Calculated properties

| crystal | symmetry | system | theory | remark | result |
|---|---|---|---|---|---|
| Co$_2$Pt | Cmcm, orthorhombic | - | DFT (r2SCAN) | - | net spin moment 1.41 μ_B/atom |
| Ta2RhAl3 | P63/mmc | - | SevenNet-l3i5 (machine-learned potential) | - | volume per atom 15.6 Å³/atom |
| Zn3Al | P-6m2 | - | hybrid DFT (HSE06) | - | volume per atom 15.7 Å³/atom |
| Zn$_2$CdS$_2$Se | I$\bar{4}$m2, tetragonal | - | MS0 | - | volume per atom 22.6 Å³/atom |
| GaNiTa | P$\bar{6}$m2, hexagonal | - | OFR2 | - | formation energy per atom -0.31 eV per atom |
| Ir$_4$CaSrGe$_4$ | Cmmm, orthorhombic | - | DFT (PBEsol) | - | lowest optical phonon frequency at Γ (imaginary shown as negative) 76.09 cm⁻¹ |
| MgBaS$_2$O$_8$ | R$\bar{3}$, rhombohedral | - | DFT (PBEsol) | - | calculated smallest direct gap 6.171 eV |
| Na$_2$K$_2$SiCN$_4$ | Cm, monoclinic | - | hybrid DFT (HSE06) | - | CBM effective mass 0.58 m0 |
| ZnCu$_2$SiSSe$_3$ | Cm, monoclinic | +0.8% biaxial strain in the (001) plane | PBE0 | without LO-TO splitting | highest phonon wavenumber at q = 0 (without LO–TO splitting) 471 cm⁻¹ |
| Sn$_2$Co | I4/mcm, tetragonal | +3% uniaxial strain along [110], other dimensions held | LDA+SOC | - | density of states N(E) averaged over approximately E$_F$ ± 0.2 eV 0.534 states/eV per atom |
| In$_2$YKI$_3$Cl$_3$ | P1, triclinic | - | DFT (r2SCAN) | - | highest zone-center phonon frequency of the computed cell 250.1 cm⁻¹ |
| CdCaO$_2$ | P3$_1$21, trigonal | - | WC | doubtful | directionally averaged hole effective mass (harmonic mean) 3.200 m0 |